Crystal & Space group & Case & Method & Result \\
\hline
orthorhombic Zr2HfN3 & Immm, no. 71 & - & PBEsol & density of states within about 0.2 eV of the Fermi level 0.318 states/eV per atom; shear modulus (Hill average) 162.7 GPa; Young's modulus (Hill average) 407.4 GPa; Drude plasma energy (mean over directions) 8.367 eV; resistivity times mean free path, ρλ (mean over directions) 6.996 10⁻¹⁶ Ω m²; Poisson's ratio (Hill average) 0.252 \\
monoclinic Ag3Tl2BiO6 & C2/m, no. 12 & - & PBEsol & formation energy -0.6 eV/atom \\
tetragonal La2TiNbGe2 & P-4m2, no. 115 & - & LDA & formation energy -0.6 eV/atom \\
tetragonal Sr4Ir4CdInSi2 & I4mm, no. 107 & - & PET-OMat-S (machine-learned potential) & volume 25 Å³/atom \\
tetragonal Nb7Mo & I4/mmm, no. 139 & - & PBEsol & bulk modulus 192 GPa \\
trigonal GaAsSiS & P3m1, no. 156 & - & r2SCAN+D3(BJ) & density 3.819 g/cm³; mean distance to the nearest neighbour 2.352 Å; lattice constant a 3.640 Å; lattice constant c 7.760 Å; mean distance from the S site to its 3 nearest neighbours 2.340 Å \\
monoclinic ordered Ga0.5Al0.5N & Cm, no. 8 & +0.75% uniaxial strain along [100] & WC & theoretical band gap 3.0 eV \\
tetragonal ordered MnAl0.5In0.5 & P4/mmm, no. 123 & - & HSE06 & density of states within about 0.4 eV of the Fermi level 0.370 states/eV per atom; spin polarisation near the Fermi level -14.66 %; largest spin moment on one atom 4.355 μB; energy of mixing from MnAl and MnIn in the P4/mmm structure 44.84 meV/atom \\